DFT results

formula	system	theory	remark	result
unsupported 6-cation-layer (001) slab cleaved from ferroelectric o-HfO2 (Pca21)	polar axis [001], adsorbed species: NH2⁻ (positive face) and H⁺ (negative face), 1 each per 26 Å²	one-shot HSE06 on r²SCAN+rVV10 orbitals and geometries	not checked against measurements; sensitive to the arrangement of H; the k-mesh can miss a band edge	ionization potential E_vac − E_VBM at the positively polarized surface 5.91 eV; ionization potential (IP) of the negative polar face 7.20 eV; E_ea (positively polarised face) 1.13 eV; electron affinity (negative polarization face) 2.42 eV; theoretical bandgap (counting any surface states) 4.8 eV
vacuum-separated ZrO2 (111) slab containing 5 cation layers and constructed from the monoclinic structure (space group P21/c)	3 NH3 adsorbed on each surface per 49 Å² cell	r²SCAN+rVV10	the same calculation in HSE06 missed its lab check; sensitive to the arrangement of H; the k-mesh can miss a band edge	ionization energy (IE) from the bulk VBM to the mean vacuum level of the two faces 4.53 eV
a free-standing (112) film of 8 cation layers cut from tetragonal (P42/nmc) Hf0.5Zr0.5O2	indexed on a 3.6 × 3.6 × 5.2 Å cell, Hf and Zr in alternate planes, with 5 H2O taken up on each face per 37 Å² cell	r²SCAN+rVV10	not checked against measurements; the film left that phase as it relaxed, and what it became depends on the search; some molecules are loosely bound and turn easily; sensitive to the arrangement of H; the k-mesh can miss a band edge	energy from the valence band maximum to the vacuum level (average of both surfaces) 5.80 eV; electron affinity averaged over both surfaces 1.09 eV; theoretical bandgap (counting any surface states) 4.7 eV